First-principles data

formula & space group & case & functional & cell volume per atom [Å³ per atom] \\
\hline
Li$_4$ZnCd$_3$As$_4$ & P-43m, cubic & - & GGA-PBE & 20 \\
ReC$_2$ & P6$_3$/mmc, hexagonal & - & PET-OMAD-S (machine-learned potential) & 9 \\
SnGeSi & C2/m & +0.5% biaxial strain in the (001) plane & SevenNet-l3i5 (machine-learned potential) & 26 \\
CdZnSeTe & R3m, rhombohedral & +2.4% isotropic strain within the (10-10) plane & Stillinger-Weber (force field) & 29 \\